Calculated properties

crystal & space group & system & method & remark & result & experiment \\
\hline
C6H7AuN4 & P-1 & - & r2SCAN+rVV10 & - & EFG Vzz (Au) -93.8 ×10²¹ V/m²; (Vxx − Vyy)/Vzz at the Au site 0.02; absolute value of eQV_zz/h at the gold nucleus 1240 MHz; highest pure quadrupole resonance frequency of gold 620 MHz & - \\
TiCoNiRh & Pmmm & - & r2SCAN + spin-orbit coupling & - & Ni orbital magnetic moment (spin quantization axis along b) 0.014 μB; Rh orbital magnetic moment (spin quantization axis along b) 0.021 μB & - \\
Hf3Ir2Si3 & Cmcm & - & DFT-r2SCAN & - & EFG Vzz (Ir) -6.56 ×10²¹ V/m²; (Vxx − Vyy)/Vzz at the Ir site 0.95; absolute value of eQV_zz/h at the iridium nucleus 129 MHz; highest pure quadrupole resonance frequency of iridium 73.8 MHz & - \\
C15 MgCu2 & - & - & BEEF-vdW & - & C33 117 GPa; C44 42.0 GPa; C66 42.0 GPa & C44 = 42.3 GPa \\
La3RhPt & P21/m & - & DFT-r2SCAN & - & EFG Vzz (Pt) 12.1 ×10²¹ V/m²; (Vxx − Vyy)/Vzz at the Pt site 0.54 & - \\
NaBa2Cu3S5 & C2/m & on the r2SCAN structure & G0W0 from PBE & - & calculated energy gap 2.00 eV & - \\
ScSbSe3 & P21/m & gadolinium incorporated on the antimony sublattice (GdSb), in the growth that favours it most & r2SCAN+rVV10 with HSE06 band edges & - & ΔEf(q = 0) with the Fermi energy at the VBM 0.29 eV & - \\
melilite-type Ba2ZnGe2O7 & - & valence-band holes & HSE06 + spin-orbit coupling & The holes are so heavy that they may hop rather than move in bands, which the calculation assumes & Seebeck coefficient (1e+18 cm⁻³ doping, 600 K) 783 μV K⁻¹; Seebeck coefficient (1e+19 cm⁻³ doping, 600 K) 585 μV K⁻¹; Seebeck coefficient (1e+20 cm⁻³ doping, 600 K) 388 μV K⁻¹; Seebeck coefficient (1e+21 cm⁻³ doping, 600 K) 198 μV K⁻¹ & - \\